Computed values

[hybrid DFT (HSE06)] Mn2Ge2O7 (C2/m): computed band-gap energy = 1.9 eV
[DFT (r2SCAN)] Ba2CaIr4Ge4 (Cmcm): volume = 22 Å^3/atom
[DFT (r2SCAN)] In5Ba2Ge3 (P-4m2): orbital-resolved DOS at EF for Ba 5d (eV⁻¹ per Ba atom) = 0.27, orbital-resolved DOS at EF for In 5s (eV⁻¹ per In atom) = 0.075, orbital-resolved DOS at EF for In 5p (eV⁻¹ per In atom) = 0.25, orbital-resolved DOS at EF for Ge 4s (eV⁻¹ per Ge atom) = 0.055, orbital-resolved DOS at EF for Ge 4p (eV⁻¹ per Ge atom) = 0.24
[DFT (r2SCAN)] AgNiLaSi2 (P4/nmm): unscreened plasma energy of the conduction electrons = 4.52 eV, lowest unscreened intraband plasma energy over electric-field directions = 2.91 eV, lowest plasmon excitation energy = 14.90 eV, localized surface plasmon resonance quality factor −ε1/ε2 at 633 nm = 0.00, solar absorptance at zero transmittance = 46 %, daylight transmittance of a 10 nm film = 32 %
[r2SCAN+rVV10 shifted to the HSE06 gap] Ca3MgSe4 (P4/mmm): n∞ = 2.30, electronic contribution to the dielectric constant = 5.27, optical constant n at 589 nm = 2.41, long-wavelength birefringence = 0.001, refractive-index anisotropy at 589 nm = 0.004, Abbe value = 15
[DFT (r2SCAN)] Au4ZrMg5 (P4/mmm): elastic stiffness C11 = 116 GPa, elastic stiffness C12 = 66.3 GPa, elastic stiffness C13 = 73.9 GPa, elastic stiffness C33 = 105 GPa, elastic stiffness C44 = 61.0 GPa, elastic stiffness C66 = 46.9 GPa
[DFT (r2SCAN)] PuMgSr2S5 (Cmc2_1): volume = 24 Å^3/atom
[r2SCAN+rVV10] FeDy6Sb2 (P-62m): avg. Bader charge (Dy) = 1.07 e, avg. Bader charge (Fe) = -2.42 e, avg. Bader charge (Sb) = -2.00 e
[r2SCAN+rVV10] NiNb2Se2S4 (C2/m): elastic stiffness C11 = 40.8 GPa, elastic stiffness C12 = 12.3 GPa, elastic stiffness C13 = 22.3 GPa, elastic stiffness C22 = 179 GPa, elastic stiffness C23 = 33.4 GPa, elastic stiffness C33 = 166 GPa
[DFT (r2SCAN)] Sn4Zn3PdBa2 (P-4m2): Sn 5s orbital occupancy per atom = 1.7, occupied Sn 5s band center relative to the Fermi level = -7.26 eV, Sn 5p orbital occupancy per atom = 3.5, occupied Sn 5p band center relative to the Fermi level = -2.48 eV
[DFT (r2SCAN)] Ga4Au3Ba (P4/mmm): orbital-resolved DOS at EF for Ba 5d (eV⁻¹ per Ba atom) = 0.44, orbital-resolved DOS at EF for Au 5d (eV⁻¹ per Au atom) = 0.080, orbital-resolved DOS at EF for Ga 4s (eV⁻¹ per Ga atom) = 0.072, orbital-resolved DOS at EF for Ga 4p (eV⁻¹ per Ga atom) = 0.38
[DFT (r2SCAN)] GaRuCoHf (F-43m): wavelength at the reflectance minimum = 530 nm, reflectivity at the dip = 44 %
[DFT (r2SCAN)] IrRh5V2 (Amm2): shear modulus = 149 GPa, elastic modulus (E) = 382 GPa, Poisson's ratio = 0.28, density ρ = 12.5 g/cm^3, bulk modulus = 290 GPa, Ranganathan–Ostoja-Starzewski anisotropy index = 0.18
[r2SCAN+rVV10] RbSeH·H2O (Cmc21): m*_DOS (electrons) = 0.38 mₑ, 300 K effective density of conduction-band states NC = 5.9e+18 cm^-3, energy of the next conduction band above the lowest one = 1.66 eV, effective hole mass = 2.4 mₑ, hole density-of-states effective mass = 2.8 mₑ, valence band effective density of states Nv at 300 K = 1.2e+20 cm^-3
[DFT (r2SCAN)] GaZn2Rh4Mg (P4/mmm): shear modulus = 87.3 GPa, elastic modulus (E) = 225 GPa, Poisson's ratio = 0.29, density ρ = 9.69 g/cm^3, bulk modulus = 179 GPa, Ranganathan–Ostoja-Starzewski anisotropy index = 0.23
[r2SCAN+U] PuSr2RbO5 (Immm): max. atomic-sphere spin moment ms = 2.77 μB
[DFT (r2SCAN)] Zn7Ni4Y3 (C2/m): unscreened plasma energy of the conduction electrons = 3.69 eV, lowest unscreened intraband plasma energy over electric-field directions = 2.87 eV, lowest plasmon excitation energy = 13.41 eV, localized surface plasmon resonance quality factor −ε1/ε2 at 633 nm = 0.37, solar absorptance at zero transmittance = 35 %, daylight transmittance of a 10 nm film = 24 %
[r2SCAN+rVV10] PbRb2GeCl6 (P1): m*_DOS (electrons) = 0.59 mₑ, 300 K effective density of conduction-band states NC = 1.1e+19 cm^-3, energy of the next conduction band above the lowest one = 0.20 eV, effective hole mass = 0.25 mₑ, hole density-of-states effective mass = 0.24 mₑ, valence band effective density of states Nv at 300 K = 3e+18 cm^-3
[DFT (r2SCAN)] Co2LaGeB (I4mm): ⟨ε2^inter⟩ (800–2500 nm) = 30
[r2SCAN+SOC] CoTl3Na3O8 (R-3m): magnetocrystalline anisotropy constant = -0.061 MJ/m³, MCA energy = -0.077 meV per magnetic atom, net spin magnetization = 0.06 T
[DFT (r2SCAN)] IrBaN (P4_2/mmc): energy width ΔE of the hyperbolic window = 0.63 eV, ⟨ε2^inter⟩ (800–2500 nm) = 8.3
[r2SCAN+rVV10] ScNaRb2Br6 (I4/m): mh* (ab plane) = 3.4 mₑ, c-axis hole mass mh,c = 1.2 mₑ
[r2SCAN+rVV10] InYTe2 (P3m1): volume = 37 Å^3/atom
[r2SCAN shifted to the HSE06 gap] FrCu(SO4)2 (P-1): n∞ = 2.04, electronic contribution to the dielectric constant = 4.17, optical constant n at 589 nm = 2.64, long-wavelength birefringence = 0.644, refractive-index anisotropy at 589 nm = 1.540, absorption threshold for vertical transitions at α = 1 μm⁻¹ = 2.24 eV